{"formula": "YBe2F7", "sg": "Pa-3, cubic", "xc": "PBEsol", "D_calc [g/cm³]": 2.39}
{"formula": "PbNbO3F", "sg": "P2_1/c, monoclinic", "xc": "r²SCAN+rVV10", "D_calc [g/cm³]": 7.28, "signed distance to the hull of all other phases (positive above) [meV atom⁻¹]": 19, "E_coh [eV/atom]": 5.84}